First-principles data

Ba-Ca-Zn-Sn compound BaCa2Zn2Sn2 (space group R-3m) | r²SCAN | real part of the relative permittivity at 633 nm: 14 | ε″(633 nm): 25
Y2InGa2 (space group P4/mbm) | r²SCAN | real part of the relative permittivity at 633 nm: 1.8 | ε″(633 nm): 19